{"compound": "SmRu2", "space_group": "P63/mmc", "method": "r²SCAN", "energy above hull (E_hull) [meV/atom]": 0.0}